DFT results

formula & symmetry & case & method & remark & specific surface energy [J/m^2] & experimental value \\
\hline
NiRuErSi$_2$(100) slab & I$\bar{4}$m2, no. 119 & t$_{film}$ = 4.0 Å & MACE-MPA-0 (machine-learned potential) & - & 1.7 & - \\
orthorhombic NiTiSi(001) slab & - & t$_{film}$ = 7.0 Å & MACE-MPA-0 (machine-learned potential) & - & 2.5 & - \\
TiVSi4 & P21/m & (010) surface, 7.1 Å film & r²SCAN & doubtful: it includes the strain energy of another functional's geometry & 1.6 & - \\
ordered In$_{0.2}$Ga$_{0.4}$Al$_{0.4}$As(010) slab & Cm, no. 8 & t$_{film}$ = 8.2 Å & PBE+D3(BJ) & doubtful: it includes the strain energy of another functional's geometry & 0.8 & - \\
rutile HfO$_2$(001) slab & P4$_2$/mnm, no. 136 & t$_{film}$ = 9.6 Å & PBEsol & - & 1.8 & - \\
cubic PtBaAs(001) slab & - & t$_{film}$ = 6.7 Å & PBEsol & - & 0.8 & - \\
Sc2TaNbO8 & Immm & (001) surface, 10.3 Å film & PBEsol & - & 0.6 & - \\
SnGe$_2$Se$_2$Te(11$\bar{2}$0) slab & P3m1, no. 156 & t$_{film}$ = 8.3 Å & optB88-vdW & doubtful: it includes the strain energy of another functional's geometry & 0.4 & - \\
alpha-Bi(11$\bar{2}$0) slab & - & t$_{film}$ = 6.9 Å & LDA & doubtful: it includes the strain energy of another functional's geometry & 0.5 & Bi (phase not stated): mean surface energy 0.55 J/m² (523 K, approximate value) \\
IrRe$_3$(100) slab & I4/mmm, no. 139 & t$_{film}$ = 5.8 Å & PET-MAD-S 1.6 (machine-learned potential) & - & 3.9 & - \\
VNbBi$_2$O$_8$(100) slab & I$\bar{4}$m2, no. 119 & t$_{film}$ = 11.1 Å & PBEsol & - & 0.3 & - \\
ordered Ga$_{0.5}$Al$_{0.5}$As$_{0.5}$Sb$_{0.5}$(11$\bar{2}$0) slab & R3m, no. 160 & t$_{film}$ = 6.3 Å & rSCAN & doubtful: it includes the strain energy of another functional's geometry & 0.6 & - \\